When ordered Ge0.5Si1.5CN4 (Pm) is calculated with SevenNet-l3i5 (machine-learned potential) (remark: doubtful: the cell and its end members may not have kept one structure), the energy of mixing from Ge3Si3N8 and C3Si3N8 in the Pm structure is -29.09 meV/atom. When Ge2CSi3N8 (Pm) is calculated with SCAN (remark: doubtful: it includes the strain energy of another functional's geometry), the energy of mixing from Ge3Si3N8 and C3Si3N8 in the Pm structure is -4.289 meV/atom.